compound & space group & case & method & remark & work function [eV] \\
\hline
W5As4 & I4/m & (110) surface, 13.6 Å film & HISS & - & 4.2 \\
monoclinic Sc$_4$NS(010) surface & C2/m, monoclinic & 5.0 Å thick film & DFT-HSE06 & - & 3.0 \\
orthorhombic Sc$_6$IrAg$_5$(010) surface & Cmmm, orthorhombic & 21.4 Å thick film & optB86b-vdW & - & 3.8 \\
orthorhombic Sc$_6$NiGa$_5$(010) surface & Cmmm, orthorhombic & 6.9 Å thick film & DFT (LDA) & doubtful: the result may have an error that comes from the set-up or the analysis & 4.4 \\
hexagonal Ti$_2$PtNiAl$_2$(11$\bar{2}$0) surface & P$\bar{6}$m2, hexagonal & 6.5 Å thick film & DFT-PBEsol & - & 4.8 \\
hexagonal Y$_3$NiSn$_5$(10$\bar{1}$0) surface & P$\bar{6}$2m, hexagonal & 19.9 Å thick film & SG4 & - & 3.3 \\
Ti$_3$Pd$_3$Ge$_2$Si & - & (10$\bar{1}$0) slab, approximately 11 Å thick, indexed in the ordered unit cell, with Sn on the outermost Ge sites & DFT-r2SCAN & doubtful & 4.1 \\
tetragonal Mg$_4$Rh$_5$Ge(110) surface & P4/mmm, tetragonal & 8.6 Å thick film & r²SCAN+D3(BJ)-ATM+SOC & - & 4.4 \\
AgSn5 & Cmmm & (100) surface, 10.0 Å film & DFT-r2SCAN & doubtful & 4.2 \\
AgAu3Sn & C2/c & (001) surface, 9.7 Å film & DFT-HSE06 & doubtful: the cells may differ in a second way, such as a distortion that only some of them made, so their differences needn't come from the stated change & 4.7 \\
rhombohedral Bi$_2$SbTe(10$\bar{1}$0) surface & R$\bar{3}$m, rhombohedral & 8.0 Å thick film & DFT-r2SCAN & - & 4.4 \\
tetragonal Ta$_2$NbSi$_2$(100) surface & P4/mbm, tetragonal & 13.4 Å thick film & DFT (LDA) & - & 4.4 \\
monoclinic Sc$_3$Zn$_7$Ga$_2$(100) surface & C2/m, monoclinic & 8.5 Å thick film & DFT-HSE06 & - & 3.7 \\
rhombohedral BaSrPtGe(11$\bar{2}$0) surface & R3m, rhombohedral & 4.4 Å thick film & DFT-HSE06 & - & 2.8 \\
TiNiCu2 & - & (001) film, about 10 Å thick ({001} on the underlying tetragonal axes), with Al for the outermost Cu & vdW-DF-cx & - & 3.1 \\
ordered W$_{0.4}$Mo$_{0.6}$S$_{0.4}$Se$_{1.6}$ & - & vanadium dopant on a Mo site (site 3 of 3) in a sheet, site fraction 1/6 & DFT-r2SCAN & doubtful & 5.6 \\
SrHg3 & P63/mmc & (0001) surface, 10.2 Å film & DFT-r2SCAN & - & 3.6 \\
Ru5Rh & R32 & (10-10) surface, 6.7 Å film & DFT-HSE06 & - & 4.5 \\
tetragonal Ca$_3$AgIn$_2$(110) surface & P4/mmm, tetragonal & 10.5 Å thick film & rev-vdW-DF2 & - & 3.2 \\
tetragonal V$_4$MoIr$_5$(101) surface & P4/mmm, tetragonal & 10.8 Å thick film & DFT-PBEsol & - & 4.5 \\
monoclinic Ca$_2$Ir$_2$Al$_3$(001) surface & C2/m, monoclinic & 12.8 Å thick film & DFT-HSE06 & - & 3.6 \\
trigonal Zr$_2$Ni$_3$CuGa$_2$(11$\bar{2}$0) surface & P3m1, trigonal & 6.1 Å thick film & DFT-PBEsol & - & 4.5 \\
NbTe4 & P4/mcc & (100) surface, 13.0 Å film & HISS+SOC & - & 5.1 \\
LaPtPdGa2 & P4/nmm & (100) surface, 4.3 Å film & DFT-HSE06 & - & 3.1 \\
monoclinic W$_4$B$_3$(110) surface & C2/m, monoclinic & 11.8 Å thick film & DFT-HSE06 & - & 3.9 \\
Ti2Bi & I4/mmm & (100) surface, 4.1 Å film & DFT (LDA) & doubtful: the cells may differ in a second way, such as a distortion that only some of them made, so their differences needn't come from the stated change & 4.1 \\
tetragonal TiRhCu(110) surface & I4mm, tetragonal & 11.1 Å thick film & HSE03 & - & 4.3 \\
orthorhombic Ti$_2$Rh(001) surface & Cmcm, orthorhombic & 6.5 Å thick film & DFT-HSE06 & - & 4.4 \\
tetragonal Au$_3$Cu(100) surface & I4/mmm, tetragonal & 4.0 Å thick film & DFT-PBEsol & - & 5.2 \\
triclinic Au$_{13}$Cu$_2$(110) surface & P$\bar{1}$, triclinic & 7.9 Å thick film & DFT-r2SCAN & - & 5.0 \\
V3Mo2Ru & Cmmm & (010) surface, 12.8 Å film & DFT-PBEsol & - & 4.6 \\
cubic ZrMnRh$_2$(110) surface & Fm$\bar{3}$m, cubic & 6.6 Å thick film & DFT-PBEsol & - & 4.4 \\